Simulation summary

## InHI + I⁻ channel of DEA to gaseous InHI2
ωB97M-V//ωB97X-D3(BJ) results
remark: not checked against measurements
0 K thermochemical threshold energy: -0.18 eV